First-principles data

Within MACE-MPA-0+D3(BJ) (machine-learned potential), CaOBr (space group C2/m) (remark: without LO-TO splitting) is found to have a highest zone-center phonon of 968 cm-1. PbNbF6 (space group Fm-3m) was studied in PET-MAD-S 1.6 (machine-learned potential) (remark: without LO-TO splitting), where its highest zone-center phonon equals 606 cm-1. Ti4CN3 (space group P2/c) was studied in MACE-MPA-0 (machine-learned potential) (remark: without LO-TO splitting), where its highest zone-center phonon equals 677 cm-1. Within PBEsol, PdAuIn2 (space group P-3m1) (remark: without LO-TO splitting) is found to have a highest zone-center phonon of 197 cm-1.